Sc4HfSb5 [Immm, no. 71]; r2SCAN+rVV10; DOS(EF) 0.25 per eV per atom
Mg5Sn2 [Cmcm]; DFT (r2SCAN); DOS(EF) 0.35 per eV per atom
Sc12TiAl3 [P4/mmm, no. 123]; DFT (r2SCAN); DOS(EF) 0.87 per eV per atom
D023 titanium trialuminide [I4/mmm, no. 139]; DFT (r2SCAN); DOS(EF) 0.32 per eV per atom